Task: estimate the LDA result for PbAl₂SnO₆ (P3̄m1, no. 164) (on the lattice of PbAl2GeO6).
Answer: average DOS within approximately ±0.2 eV of the Fermi level 0.098 states/eV per atom

Q: What does r²SCAN give for Ti₂Nb₃N₅ (R3̄m, no. 166)?
A: The average DOS within approximately ±0.2 eV of the Fermi level is 0.434 states/eV per atom.

Task: estimate the MS2 result for HfZrNbN3 (Imm2) (+2.25% biaxial strain in the (100) plane).
Answer: average DOS within approximately ±0.2 eV of the Fermi level 0.361 states/eV per atom

Task: estimate the PBE result for Hf2Ti2VSi3 (Pm) (+1.5% biaxial strain in the (010) plane).
Answer: average DOS within approximately ±0.2 eV of the Fermi level 0.683 states/eV per atom, spin polarization near the Fermi level 1.66 %, highest spin magnetic moment among all atomic sites 0.473 Bohr magnetons, total energy per atom referenced to zero strain 4.350 meV/atom and mean in-plane stress σ∥ (positive = tensile) 2.703 GPa

Q: What does PBE give for Fe2CoNi (Imm2)?
A: The average DOS within approximately ±0.2 eV of the Fermi level is 1.001 states/eV per atom, the average Fermi velocity is 2.516 10⁵ m/s, the spin polarization near the Fermi level is -53.74 % and the highest spin magnetic moment among all atomic sites is 2.472 Bohr magnetons.

Task: estimate the PBEsol result for AuIn₂Sn₂ (Aea2, no. 41) (remark: doubtful).
Answer: average DOS within approximately ±0.2 eV of the Fermi level 0.419 states/eV per atom

Task: estimate the PBE result for Ta₂MnFe (P4/mmm, no. 123).
Answer: average DOS within approximately ±0.2 eV of the Fermi level 0.652 states/eV per atom, spin polarization near the Fermi level 58.33 % and highest spin magnetic moment among all atomic sites 1.062 Bohr magnetons

Q: What does PBE+SOC give for ordered TiSi₀.₅Ge₀.₅ (Pmmm, no. 47) (+1.5% shear strain between [010] and [001])?
A: The average DOS within approximately ±0.2 eV of the Fermi level is 0.570 states/eV per atom.

Task: estimate the LDA result for In₂Sb₂SeTe₅ (Cm, no. 8) (remark: doubtful).
Answer: average DOS within approximately ±0.2 eV of the Fermi level 0.242 states/eV per atom

Task: estimate the PBE result for ordered WSi₀.₅Ge₀.₅ (Pmmm, no. 47).
Answer: average DOS within approximately ±0.2 eV of the Fermi level 0.687 states/eV per atom and average Fermi velocity 6.256 10⁵ m/s

Task: estimate the LDA result for fcc Ca (Fm-3m) (remark: doubtful: the average over energy may be far from the value at the Fermi level itself, and can even change the other way).
Answer: average DOS within approximately ±0.2 eV of the Fermi level 1.250 states/eV per atom

Q: What does PBEsol give for Sr2NbTiO6 (P4/mmm) (at 3 GPa)?
A: The average DOS within approximately ±0.2 eV of the Fermi level is 0.203 states/eV per atom.

Task: estimate the PBEsol result for GaAlNSb (Pmc21) (remark: doubtful).
Answer: average DOS within approximately ±0.2 eV of the Fermi level 0.370 states/eV per atom

Task: estimate the SCAN result for NbVP₂ (Imm2, no. 44) (remark: doubtful).
Answer: average DOS within approximately ±0.2 eV of the Fermi level 0.218 states/eV per atom

Task: estimate the vdW-DF-cx result for IrRhAg6 (P-6m2).
Answer: average DOS within approximately ±0.2 eV of the Fermi level 0.888 states/eV per atom

Task: estimate the vdW-DF-cx result for ScInGeS (P3m1, no. 156).
Answer: average DOS within approximately ±0.2 eV of the Fermi level 0.227 states/eV per atom and average Fermi velocity 2.811 10⁵ m/s